Simulation summary

formula & symmetry & system & method & remark & isotropic hyperfine constant a(²⁹Si) [MHz] & axial component b of the ²⁹Si hyperfine tensor (A∥ = a + 2b) [MHz] \\
\hline
4H-SiC & P6$_3$mc & silicon–silicon defect pair (SiC–SiC), 4H polytype, charge +1, spin 1/2, on the hexagonal site of C and the hexagonal site of C, about Cs symmetry, nucleus: Si with 4 C at 1.86 to 1.89 Å, 3.75 Å from the atom with the most spin, mean of 2 alike & PBEsol on HSE06 geometries & the isotropic part lacks core polarization & -3.06 & -0.68 \\
diamond cubic Si & Fd$\bar{3}$m & selenium–tin defect pair (SeSi–SnSi), charge +1, spin 1/2, about C3v symmetry, nucleus: Si with 4 Si at 2.35 to 2.36 Å, 3.7 Å from the atom with the most spin, mean of 6 alike & DD-PBE0 on HSE06 geometries & probably depends on the cell's size; the isotropic part lacks core polarization & -12.8 & -0.73 \\